Simulation summary

Within HSE06@PBE, AlY3O6 (Cm, #8) is found to have a calculated electronic band gap of 5.51 eV.
antiperovskite InCo3N (spins ferromagnetic) was studied in PBEsol, where its total magnetic moment per atom equals 0.52 μ_B/atom.
Within PET-MAD-S 1.6 (machine-learned potential), Sn8Cu3Au5 (P2/m, #10) (+2% uniaxial strain along [001]) is found to have an atomic volume of 21.5 Å³ per atom.
CoRu3 (P-6m2, #187) (-1% biaxial strain in the (0001) plane) was studied in PBEsol, where its atomic volume equals 12.4 Å³ per atom.
27R-SiC (R3m) was studied in PBEsol, where its a-axis length equals 3.078 Å, its unit cell dimension c equals 67.99 Å, its ρ equals 3.223 g cm⁻³, its mean nearest-neighbour distance equals 1.885 Å, its shortest C–neighbor distance in the first coordination shell equals 1.883 Å and its distance from carbon to the furthest atom in its first coordination sphere equals 1.894 Å. Measurements on SiC (R3m) find a = 3.073, c = 67.86 Å (27R) and a density of 3.21 g/cm³ (27R).
Within SevenNet-0 (machine-learned potential), ZrSiO4 (zirconium silicate) (Pmma, #51) is found to have a formation energy of -2.94 eV per atom. Experiment gives ZrSiO4 (zircon, I41/amd) a formation enthalpy of -2033.4 kJ/mol, or -3.5125 eV/atom (298 K).
Within PW91, a nanosheet of CrSnTe3 (on the lattice of GeCrTe3) is found to have a DOS within ~0.2 eV of EF of 0.171 states/eV per atom, a spin polarisation in the vicinity of the Fermi level of -40.32 % and a maximum local spin moment of 3.406 Bohr magnetons.
Zn2Cd4S3Se3 (P3m1, #156) was studied in PBEsol, where its formation energy equals -0.61 eV per atom.
Within PET-MAD-S 1.6 (machine-learned potential), Ga2NP (P-4m2) is found to have a formation energy of -0.39 eV per atom.
Mo2TiHfC4 (C2/m, #12) was studied in r2SCAN, where its shortest C–neighbor distance in the first coordination shell equals 2.114 Å and its distance from carbon to the furthest atom in its first coordination sphere equals 2.339 Å.
A nanosheet of GeBi2S2Te2 (+0.8% uniaxial strain in its plane, at right angles to a shortest lattice vector) was studied in r2SCAN, where its calculated electronic band gap equals 1.01 eV.
Within PBEsol, TiGeSi (Fdd2, #43) (at 1.5 GPa) is found to have a DOS within ~0.2 eV of EF of 0.369 states/eV per atom.
Within LDA, CaCu5-type lanthanum pentanickel (at 4 GPa) is found to have a calculated electronic band gap of 0.00 eV. In the lab, LaNi5 (Haucke compound, P6/mmm) at ambient pressure shows a band gap of 0 eV (a metal, no gap).
CaScGa8 (C2/m) (+1.5% shear strain between [001] and [010]) was studied in PBEsol, where its mean nearest-neighbour distance equals 2.614 Å, its shortest Ca–neighbor distance in the first coordination shell equals 3.122 Å and its distance from calcium to the furthest atom in its first coordination sphere equals 3.960 Å.
Within GFN1-xTB (tight binding), Mo2WNbSe8 (Imm2, #44) (+0.75% biaxial strain in the (010) plane) is found to have a DOS within ~0.4 eV of EF of 0.328 states/eV per atom.
Within PBE0, NaBBr4 (Cmcm, #63) is found to have a calculated electronic band gap of 6.19 eV.